Calculated properties

hexagonal La2O3(0001) + 1.7 HBr/nm² (adsorbed on the bare surface), surface unit cell of 1.20 nm²
functional: r²SCAN+rVV10
remark: from a provisional projection
mean ICOHP of the intact back bonds to La before the modification (surface O bonded to 1 H of the added atoms): -4.56 eV
mean ICOHP of the intact back bonds to La after the modification (surface O bonded to 1 H of the added atoms): -2.62 eV